Computed values

Q: What does PET-OMat-S (machine-learned potential) give for orthorhombic Mn$_3$FePd$_3$Ni (Imm2, orthorhombic) (+3% axial strain in the [100] direction) (remark: not the ground state)?
A: The energy relative to the unstrained cell is 3.305 meV/atom and the uniaxial stress, positive in tension is 2.459 GPa.

Q: What does PET-OMat-S (machine-learned potential) give for fluorite cadmium(II) fluoride (Fm$\bar{3}$m, cubic) (biaxial ε$_∥$ = -2%, (111) plane)?
A: The energy relative to the unstrained cell is 2.652 meV/atom and the mean in-plane stress, positive in tension is -1.638 GPa.

Task: estimate the DFT-PBEsol result for orthorhombic Mg$_6$SnS$_4$Te$_3$ (Immm, orthorhombic) (biaxial ε$_∥$ = +1%, (001) plane).
Answer: energy relative to the unstrained cell 1.639 meV/atom and mean in-plane stress, positive in tension 1.203 GPa

Task: estimate the PBE+D3(BJ) result for Zn5Se4Te (I-4m2) (+2% biaxial strain in the (100) plane, other dimensions held).
Answer: energy relative to the unstrained cell 8.080 meV/atom and mean in-plane stress, positive in tension 2.569 GPa

Q: What does DFT-PBE give for tetragonal SnSi$_3$ (P$\bar{4}$m2, tetragonal) ([100], [001] shear strain component = +3.6%)?
A: The energy relative to the unstrained cell is 5.426 meV/atom and the shear stress is 2.020 GPa.

Task: estimate the DFT-PBE result for monoclinic titanium orthosilicate (TiSiO$_4$) (P2, monoclinic) (biaxial ε$_∥$ = +2%, (010) plane).
Answer: energy relative to the unstrained cell 3.270 meV/atom and mean in-plane stress, positive in tension 2.065 GPa

Task: estimate the MACE-MPA-0 (machine-learned potential) result for GaAlO3 (Pmn21) (-0.5% biaxial strain in the (001) plane).
Answer: energy relative to the unstrained cell 0.336 meV/atom and mean in-plane stress, positive in tension -0.719 GPa

Q: What does DFT-PBEsol give for rhombohedral Al$_7$P$_3$As$_2$Sb$_2$ (R3m, rhombohedral) (biaxial ε$_∥$ = -4.5%, (0001) plane)?
A: The energy relative to the unstrained cell is 44.61 meV/atom and the mean in-plane stress, positive in tension is -6.884 GPa.

Q: What does PBE+D3(BJ) give for trigonal NaInBr$_4$ (P3m1, trigonal) (-0.5% axial strain in the [11$\bar{2}$0] direction)?
A: The energy relative to the unstrained cell is 0.042 meV/atom and the uniaxial stress, positive in tension is -0.096 GPa.

Q: What does PBE+D3(BJ) give for monoclinic TaWMo$_2$Se$_8$ (Cm, monoclinic) (+2.25% strain along the [010] axis, no transverse cell relaxation)?
A: The energy relative to the unstrained cell is 5.285 meV/atom and the uniaxial stress, positive in tension is 3.750 GPa.

Task: estimate the DFT (LDA) result for monoclinic Ga$_2$Al$_4$As$_3$Sb$_3$ (Cm, monoclinic) ([100], [010] shear strain component = +2.25%).
Answer: energy relative to the unstrained cell 1.838 meV/atom and shear stress 1.042 GPa

Q: What does DFT-PBEsol give for tetragonal Mg4SSeTe2 (P-42m, tetragonal) (biaxial ε∥ = -1%, (001) plane)?
A: The energy relative to the unstrained cell is 0.693 meV/atom and the mean in-plane stress, positive in tension is -0.388 GPa.

Task: estimate the MACE-MPA-0 (machine-learned potential) result for monoclinic La$_2$ScAlO$_6$ (C2/m, monoclinic) (biaxial ε$_∥$ = +1.5%, (100) plane).
Answer: energy relative to the unstrained cell 5.722 meV/atom and mean in-plane stress, positive in tension 4.892 GPa

Q: What does MACE-MPA-0 (machine-learned potential) give for rhombohedral MgCdSn$_2$O$_6$ (R3, rhombohedral) (biaxial ε$_∥$ = +3%, (0001) plane)?
A: The energy relative to the unstrained cell is 21.35 meV/atom and the mean in-plane stress, positive in tension is 8.871 GPa.

Q: What does DFT-PBEsol give for rock-salt CsF (Fm-3m) (+3% biaxial strain in the (001) plane, other dimensions held)?
A: The energy relative to the unstrained cell is 7.846 meV/atom and the mean in-plane stress, positive in tension is 1.488 GPa.

Task: estimate the DFT-PBEsol result for a sheet of CdTeMoO$_6$ (-3% in-plane uniaxial strain perpendicular to the shortest lattice vector).
Answer: energy relative to the unstrained cell 1.751 meV/atom and uniaxial stress, positive in tension -1.451 N/m

Q: What does vdW-DF-C09 give for orthorhombic CuBiO$_2$ (Immm, orthorhombic) (biaxial ε$_∥$ = -1.5%, (010) plane)?
A: The energy relative to the unstrained cell is 4.389 meV/atom and the mean in-plane stress, positive in tension is -2.915 GPa.

Task: estimate the DFT-PBEsol result for orthorhombic SnSi$_3$C$_2$Ge$_2$ (Pmm2, orthorhombic) (biaxial ε$_∥$ = +2.4%, (001) plane) (remark: doubtful).
Answer: energy relative to the unstrained cell 7.381 meV/atom

Task: estimate the GFN1-xTB (tight binding) result for a sheet of WSSe (+1.2% biaxial strain in its plane).
Answer: energy relative to the unstrained cell 3.505 meV/atom and mean in-plane stress, positive in tension 1.497 N/m

Task: estimate the PET-OMAD-S (machine-learned potential) result for trigonal Hf$_2$WMo$_3$N$_6$ (P3m1, trigonal) (+0.8% axial strain in the [0001] direction).
Answer: energy relative to the unstrained cell 1.135 meV/atom and uniaxial stress, positive in tension 4.225 GPa

Q: What does MACE-MPA-0 (machine-learned potential) give for monoclinic Pd$_4$AuAgSn$_4$ (Pm, monoclinic) ([100], [010] shear strain component = +4.5%)?
A: The energy relative to the unstrained cell is 2.171 meV/atom and the shear stress is 0.776 GPa.

Task: estimate the PET-OMat-S+D3(BJ) (machine-learned potential) result for monoclinic lanthanum lutetium oxide (LaLuO$_3$) (P2$_1$/m, monoclinic) (+2.4% equibiaxial strain in (100), other strain components zero).
Answer: energy relative to the unstrained cell 15.79 meV/atom and mean in-plane stress, positive in tension 6.871 GPa

Q: What does DFT-PBE give for hexagonal V$_2$SiN$_2$S$_2$ (P$\bar{6}$m2, hexagonal) (biaxial ε$_∥$ = -0.8%, (0001) plane)?
A: The energy relative to the unstrained cell is 2.421 meV/atom and the mean in-plane stress, positive in tension is -4.032 GPa.

Task: estimate the MACE-MPA-0 (machine-learned potential) result for trigonal Cu$_2$ZnSnO$_4$ (P$\bar{3}$m1, trigonal) (-2.4% equibiaxial strain in (0001), other strain components zero).
Answer: energy relative to the unstrained cell 10.94 meV/atom and mean in-plane stress, positive in tension -5.542 GPa